Simulation summary

Calculations on Ru_Al in 2H-aluminum nitride (charge 0, spin 1/2, about C1 symmetry, nucleus: N with 3 Al at 1.84 to 1.88 Å and 1 Ru at 2.02 Å, 2.02 Å from the atom with the most spin, the higher in isotropic coupling's size of 2 such) with r²SCAN on HSE06 geometries (remark: in a test radical the isotropic part was over 25% off the all-electron value) yield an a_iso(¹⁴N) of 11.0 MHz and a dipolar hyperfine coupling T of ¹⁴N (A∥ = A_iso + 2T) of 5.06 MHz.